* (100) In2GaAs2Sb surface [#119], film thickness 8.6 Å: r²SCAN VBM depth below vacuum 4.78 eV
* body-centered tetragonal gallium: r²SCAN electronic density of states near the Fermi level (within about 0.2 eV) 0.339 states/eV per atom, avg. Fermi velocity vF 18.18 10⁵ m/s